Computed values

At the r²SCAN level, LaY2In9 in P4/mmm shows a formation energy per atom of -0.6 eV/atom.
According to r2SCAN+U, Ca2CrVO7 in Cm has a mean Cr spin moment together with the spin it induces in its surroundings of 1 μ_B.